Formula & Symmetry & Method & Remark & Formation energy per atom [eV atom⁻¹] \\
\hline
Zr$_2$GeSiO$_8$ & C2, #5 & DFT-PBE & doubtful: it includes the strain energy of another functional's geometry & -2.69 \\
MgZnO2 & Pmn21 & SevenNet-0+D3(BJ) (machine-learned potential) & - & -2.11 \\
antiperovskite TlY$_3$C & - & WC & - & -0.57 \\
VTi$_3$O$_8$ & P-4m2, #115 & rSCAN & doubtful: it includes the strain energy of another functional's geometry & -3.18 \\